{"formula": "an O vacancy near the interface of amorphous Y2O3 on amorphous SiO2", "case": "1.7 Å into the amorphous Y2O3 from interface 1, at a site bonded to 4 Y", "xc": "HISS", "remark": "one site in one model; a metastable level in HSE06; the same calculation in HSE06 missed its lab check", "(+1/0) charge transition level above the a-Y2O3 VBM [eV]": 4.47}